We ran HSE06 on NiAu3 in I4/mmm and found that its near-Fermi-level density of states (DOS, window half-width ≈ 0.4 eV) is 0.313 states/eV per atom. When 6R-S2Ta is calculated with optB86b-vdW, the near-Fermi-level density of states (DOS, window half-width ≈ 0.4 eV) is 0.523 states/eV per atom. We ran PBEsol on orthorhombic C3GeSi4 in Amm2, #38 and found that its near-Fermi-level density of states (DOS, window half-width ≈ 0.4 eV) is 0.114 states/eV per atom. When 1T-NbSe2 is calculated with HSE06, the near-Fermi-level density of states (DOS, window half-width ≈ 0.4 eV) is 0.458 states/eV per atom. When a neutral N interstitial in rhombohedral Ge3SbTe4Y8 in R-3m, #166 (32-atom supercell) is calculated with r2SCAN, the near-Fermi-level density of states (DOS, window half-width ≈ 0.4 eV) is 0.158 states/eV per atom. We ran PBEsol on hexagonal Hf3Ti2Sb3 (hafnium titanium antimonide) in P6_3/mcm, #193 and found that its near-Fermi-level density of states (DOS, window half-width ≈ 0.4 eV) is 0.845 states/eV per atom. When a neutral Al vacancy (site 4 of 4) in YZr3Al8 in R3m (36-atom cell) is calculated with PBEsol, the near-Fermi-level density of states (DOS, window half-width ≈ 0.4 eV) is 0.533 states/eV per atom. When In at the Si position in monoclinic AsS2SiY4 in P2/m, #10 (substitution level 1/4) is calculated with r2SCAN, the near-Fermi-level density of states (DOS, window half-width ≈ 0.4 eV) is 0.249 states/eV per atom. We ran HSE03 on orthorhombic La-Ir-Zn compound LaIrZn in Pnma, #62 and found that its near-Fermi-level density of states (DOS, window half-width ≈ 0.4 eV) is 0.453 states/eV per atom. We ran mBEEF on neutral In on the Al site (site 5 of 5) in trigonal Al5In3N7P in P3m1, #156 (48-atom supercell) and found that its near-Fermi-level density of states (DOS, window half-width ≈ 0.4 eV) is 0.121 states/eV per atom. When cubic In3GaP4 (indium gallium phosphide) in Pm-3m, #221 is calculated with MN12-SX (remark: doubtful: the k-mesh, or the interpolation on it, may be too coarse), the near-Fermi-level density of states (DOS, window half-width ≈ 0.4 eV) is 0.430 states/eV per atom. We ran r2SCAN on Au substituting for Zn (site 3 of 3) in Sr2Pd3CuZn4 in P-4m2 (12.5% Au) and found that its near-Fermi-level density of states (DOS, window half-width ≈ 0.4 eV) is 0.365 states/eV per atom.